{"formula": "Ca3Mg2Ga4", "sg": "C2/m", "case": "(110) surface, 12.4 Å film", "xc": "LDA", "remark": "doubtful: it includes the strain energy of another functional's geometry", "surface energy γ [J m⁻²]": 1.05}
{"formula": "monoclinic Mg2Cd3S3Te2", "sg": "Cm, No. 8", "case": "neutral hydrogen in an interstitial position (H(i)), supercell of 30 atoms", "xc": "r2SCAN+SOC", "theoretical max. energy gap near E_F [eV]": 0.669, "theoretical energy of the lowest unoccupied state relative to the highest occupied state [eV]": 0.000}
{"formula": "MnFe2Pt4Ni4", "sg": "Immm", "xc": "r2SCAN", "ρ [g/cc]": 13.67, "average nearest-neighbor distance [Å]": 2.551, "unit-cell edge length a [Å]": 2.723, "length of lattice vector b [Å]": 3.522, "cell length c [Å]": 29.94, "avg. distance from Fe to its 12 NNs [Å]": 2.624}
{"formula": "tetragonal ScHf3Pt12", "sg": "P4/mmm, No. 123", "case": "neutral missing platinum atom (V(Pt)) (site 2 of 5), supercell of 32 atoms", "xc": "r2SCAN", "density of states N(E) averaged over approximately E_F ± 0.4 eV [states/eV per atom]": 0.315}